Simulation summary

MnRh$_{2}$Al$_{3}$ (P4/mmm), (110)-plane biaxial strain: +3%, cell clamped out of plane
functional: MACE-MPA-0 (machine-learned potential)
frequency of the lowest Γ-point optical mode (negative values denote imaginary frequencies): 79.65 cm⁻¹

rhombohedral Bi (R-3m), (11-20) plane strained biaxially by +0.8%
functional: HSE12
frequency of the lowest Γ-point optical mode (negative values denote imaginary frequencies): 97.41 cm⁻¹

Sc2RhZn (P4/mmm)
functional: HSE06
frequency of the lowest Γ-point optical mode (negative values denote imaginary frequencies): 121.2 cm⁻¹

yavapaiite-type BaHfP$_{2}$O$_{8}$, +1.5% axial strain in the [001] direction
functional: r²SCAN
frequency of the lowest Γ-point optical mode (negative values denote imaginary frequencies): 42.25 cm⁻¹
mean electronic dielectric constant ε$_{∞}$: 2.817
long-wavelength index of refraction (isotropic average): 1.678

RbYS$_{2}$ (P-3m1)
functional: PBEsol
frequency of the lowest Γ-point optical mode (negative values denote imaginary frequencies): 61.04 cm⁻¹
orientation-averaged phonon thermal conductivity at 300 K: 3.959 W m⁻¹ K⁻¹
basal-plane (⊥ c) lattice thermal conductivity at T = 300 K: 4.710 W m⁻¹ K⁻¹
c-axis κ$_{lat}$ at 300 K: 2.456 W m⁻¹ K⁻¹
average κ$_{L}$ at 300 K (isotopically pure): 3.993 W m⁻¹ K⁻¹

AlSb (F-43m), +1% uniaxial strain along [110]
functional: HSE06
frequency of the lowest Γ-point optical mode (negative values denote imaginary frequencies): 317.4 cm⁻¹

CuAuSn$_{8}$ (C222)
functional: r²SCAN
frequency of the lowest Γ-point optical mode (negative values denote imaginary frequencies): 35.64 cm⁻¹

ceria (CeO$_{2}$) (Fm-3m), applied [001]–[110] shear of +3%
functional: r2SCAN+D3(BJ)
frequency of the lowest Γ-point optical mode (negative values denote imaginary frequencies): 267.1 cm⁻¹
mean electronic dielectric constant ε$_{∞}$: 6.893
long-wavelength index of refraction (isotropic average): 2.625
measured: unstrained CeO2 (Fm-3m): refractive index = 2.33 (mean index); unstrained CeO2 (fluorite, Fm-3m): electronic permittivity = 5.31

Ca$_{2}$CdIBr$_{5}$ (Cm), +2.4% axial strain in the [010] direction
functional: HSE06+D3(BJ)
frequency of the lowest Γ-point optical mode (negative values denote imaginary frequencies): 30.30 cm⁻¹

In$_{2}$GaP$_{3}$ (I-4m2), under an applied pressure of 1 GPa
functional: PBEsol
frequency of the lowest Γ-point optical mode (negative values denote imaginary frequencies): 60.42 cm⁻¹
orientation-averaged phonon thermal conductivity at 300 K: 38.16 W m⁻¹ K⁻¹
basal-plane (⊥ c) lattice thermal conductivity at T = 300 K: 41.85 W m⁻¹ K⁻¹
average κ$_{L}$ at 300 K (isotopically pure): 39.07 W m⁻¹ K⁻¹

LaCoO$_{3}$ (Imma), keeping the LaAlO$_{3}$ lattice
functional: PET-OMat-S (machine-learned potential)
frequency of the lowest Γ-point optical mode (negative values denote imaginary frequencies): 74.37 cm⁻¹

KCsO (P4/nmm)
functional: PBEsol
frequency of the lowest Γ-point optical mode (negative values denote imaginary frequencies): -49.38 cm⁻¹
mean electronic dielectric constant ε$_{∞}$: 3.969
long-wavelength index of refraction (isotropic average): 1.992

Ti$_{2}$TaMoNb$_{2}$C$_{6}$ (C2), (001) plane strained biaxially by -1%
functional: PET-MAD-S 1.6 (machine-learned potential)
frequency of the lowest Γ-point optical mode (negative values denote imaginary frequencies): 92.56 cm⁻¹

Cd2SiSeS3 (P1), on the lattice of Hg2SiSeS3
functional: PBEsol
frequency of the lowest Γ-point optical mode (negative values denote imaginary frequencies): 60.08 cm⁻¹

ordered Sn$_{0.2}$Ge$_{0.2}$Si$_{0.6}$ (R3m)
functional: r²SCAN
frequency of the lowest Γ-point optical mode (negative values denote imaginary frequencies): 51.82 cm⁻¹
orientation-averaged phonon thermal conductivity at 300 K: 37.41 W m⁻¹ K⁻¹
basal-plane (⊥ c) lattice thermal conductivity at T = 300 K: 44.80 W m⁻¹ K⁻¹
average κ$_{L}$ at 300 K (isotopically pure): 42.72 W m⁻¹ K⁻¹

Nb$_{3}$Te$_{2}$ (I4/mmm), (001) plane strained biaxially by +2%
functional: r2SCAN+D3(BJ)
frequency of the lowest Γ-point optical mode (negative values denote imaginary frequencies): 43.63 cm⁻¹

La2AuSb (P4/mmm)
functional: PBEsol
frequency of the lowest Γ-point optical mode (negative values denote imaginary frequencies): 21.94 cm⁻¹

OsPSb (Pmn2$_{1}$)
functional: PBEsol
frequency of the lowest Γ-point optical mode (negative values denote imaginary frequencies): 99.25 cm⁻¹

Cu4Zr2Se3S3 (Cm)
functional: PET-OMat-S+D3(BJ) (machine-learned potential)
frequency of the lowest Γ-point optical mode (negative values denote imaginary frequencies): 29.23 cm⁻¹

KNaS (P4/nmm)
functional: r²SCAN
frequency of the lowest Γ-point optical mode (negative values denote imaginary frequencies): 90.56 cm⁻¹

SrSc$_{2}$O$_{4}$ (Ama2)
functional: r²SCAN
frequency of the lowest Γ-point optical mode (negative values denote imaginary frequencies): -54.02 cm⁻¹
mean electronic dielectric constant ε$_{∞}$: 3.265
long-wavelength index of refraction (isotropic average): 1.807

ordered InP$_{0.5}$Sb$_{0.5}$ (Pmn2$_{1}$)
functional: PET-OMAD-S (machine-learned potential)
frequency of the lowest Γ-point optical mode (negative values denote imaginary frequencies): 25.06 cm⁻¹
orientation-averaged phonon thermal conductivity at 300 K: 6.933 W m⁻¹ K⁻¹
average κ$_{L}$ at 300 K (isotopically pure): 6.955 W m⁻¹ K⁻¹

Pt$_{3}$In (I4/mmm)
functional: PBEsol
frequency of the lowest Γ-point optical mode (negative values denote imaginary frequencies): 77.71 cm⁻¹

In$_{4}$N$_{3}$Sb (P3m1)
functional: r²SCAN
frequency of the lowest Γ-point optical mode (negative values denote imaginary frequencies): 25.61 cm⁻¹